(11-20)-oriented VW2CN2 surface (space group P-6m2, No. 187), 7.1 Å thick layer / optB88-vdW (remark: doubtful: it includes the strain energy of another functional's geometry) / specific surface energy: 3.4 J m⁻²
(11-20)-oriented CsNaHgF6 surface (space group P312, No. 149), 5.9 Å thick layer / SevenNet-l3i5 (machine-learned potential) / specific surface energy: 0.2 J m⁻²
(10-10)-oriented Sc2ZrO surface (space group P6_3/mmc, No. 194), 13.6 Å thick layer / vdW-DF3-opt1 (remark: doubtful: it includes the strain energy of another functional's geometry) / specific surface energy: 1.8 J m⁻²
(110)-oriented Zr2TiAu surface (space group P4/mmm, No. 123), 6.6 Å thick layer / vdW-DF (remark: doubtful: it includes the strain energy of another functional's geometry) / specific surface energy: 1.6 J m⁻²
(100)-oriented BaMg2AuZn surface (space group I4mm, No. 107), 4.5 Å thick layer / optB88-vdW (remark: doubtful: it includes the strain energy of another functional's geometry) / specific surface energy: 0.7 J m⁻²
KNO2 (space group P21/c), (010) surface, 14.3 Å film / SevenNet-l3i5 (machine-learned potential) / specific surface energy: 0.2 J m⁻²
(10-10)-oriented TiPdAl surface (space group P6_3/mmc, No. 194), 3.8 Å thick layer / GGA-PBEsol / specific surface energy: 2.1 J m⁻²
(010)-oriented TiRu3P2 surface (space group Pmc2_1, No. 26), 13.6 Å thick layer / HSE06 hybrid DFT (remark: doubtful: it includes the strain energy of another functional's geometry) / specific surface energy: 2.5 J m⁻²
ZrNbGa (space group I4/mmm), (100) surface, 3.8 Å film / SevenNet-0 (machine-learned potential) / specific surface energy: 1.9 J m⁻²
ScAlGe (space group C2/m), (100) surface, 16.4 Å film / PET-OMAD-S (machine-learned potential) / specific surface energy: 1.1 J m⁻²
AlSb (space group P42/mnm), (110) surface, 13.3 Å film / MACE-MPA-0 (machine-learned potential) / specific surface energy: 0.4 J m⁻²
(100)-oriented Cu2GeS2Te surface (space group Imm2, No. 44), 7.8 Å thick layer / r2SCAN+rVV10 / specific surface energy: 0.5 J m⁻²